{"compound": "MnCo2Ni9", "space_group": "P4/mmm, tetragonal", "system": "under 4 GPa pressure", "method": "r²SCAN", "calculated band-gap energy [eV]": 0.00}
{"compound": "ScAl6BAs8", "space_group": "P3m1, trigonal", "method": "GGA-PBEsol", "remark": "without LO-TO splitting", "highest-frequency Γ mode without LO–TO splitting [1/cm]": 606}
{"compound": "MgCd3S4", "space_group": "P2_1/m, monoclinic", "method": "r²SCAN", "ΔHf [eV per atom]": -0.94}
{"compound": "Au5Zn4Ge", "space_group": "P4/mmm", "system": "at 4 GPa", "method": "HSE06", "calculated band-gap energy [eV]": 0.00}
{"compound": "ScAu6Bi", "space_group": "P4/mmm, tetragonal", "method": "r²SCAN", "atomic volume [Å³/atom]": 19.6}
{"compound": "LaZrAs2", "space_group": "R-3m, rhombohedral", "method": "SCAN", "remark": "doubtful: it includes the strain energy of another functional's geometry", "ΔHf [eV per atom]": -1.50}
{"compound": "Rh8Cu", "space_group": "I4/mmm, tetragonal", "method": "r²SCAN", "ΔHf [eV per atom]": 0.06}
{"compound": "In3AlP2Sb2", "space_group": "Amm2, orthorhombic", "method": "r²SCAN", "atomic volume [Å³/atom]": 28.7}